{"formula": "near-interfacial V_O in model 2 of an amorphous SiO2/InGaZnO4 bilayer, both layers amorphous", "case": "1.3 Å into the amorphous InGaZnO4 from interface 2, total charge 0, reaction: the O vacancy + H2 → 2 H on its cations", "xc": "RPBE + transition-state theory with a kT/h prefactor", "remark": "one path at one site in one model; an end point may not be fully relaxed; more than one step, with one saddle converged; not checked against measurements", "log10 k_−1 (k_−1 in s⁻¹, reverse step, ZPE-corrected) at 125 °C": -1.6, "log10 k_−1 (k_−1 in s⁻¹, reverse step, ZPE-corrected) at 400 °C": 4.5}
{"formula": "SiO2 layer on Si0.5Ge0.5(001) strained to match silicon in-plane", "case": "Si dangling bond (backed by two Si and one Ge, a centre of the Pb family) near the interface, 0.9 Å into the Si0.5Ge0.5 from interface 1, total charge +1, reaction: Si-H + H on an anion → bare Si + H2", "xc": "HSE06 + transition-state theory with a kT/h prefactor", "remark": "one path at one site in one model; this method missed its lab check", "log10 k_−1 (k_−1 in s⁻¹, reverse step, ZPE-corrected) at 125 °C": 9.9, "log10 k_−1 (k_−1 in s⁻¹, reverse step, ZPE-corrected) at 400 °C": 11.4}
{"formula": "V_O near the a-Al2O3/a-InGa3Zn2O8 interface", "case": "0.8 Å into the amorphous InGa3Zn2O8 from interface 2, total charge 0, reaction: the O vacancy + H2 → 2 H on its cations", "xc": "HISS + transition-state theory with a kT/h prefactor", "remark": "one path at one site in one model; not checked against measurements", "log10 k_−1 (k_−1 in s⁻¹, reverse step, ZPE-corrected) at 125 °C": -7.0, "log10 k_−1 (k_−1 in s⁻¹, reverse step, ZPE-corrected) at 400 °C": 1.4}
{"formula": "regular O site near the interface between amorphous In3GaZn2O8 and amorphous Al2O3 on top of it", "case": "4.2 Å into the amorphous In3GaZn2O8 from interface 2, total charge +1, reaction: O-H → H on another O, sought towards the channel's middle", "xc": "r2SCAN + transition-state theory with a kT/h prefactor", "remark": "one path at one site in one model; the products have a lower arrangement; not checked against measurements", "log10 k_−1 (k_−1 in s⁻¹, reverse step, ZPE-corrected) at 125 °C": 9.2, "log10 k_−1 (k_−1 in s⁻¹, reverse step, ZPE-corrected) at 400 °C": 11.0}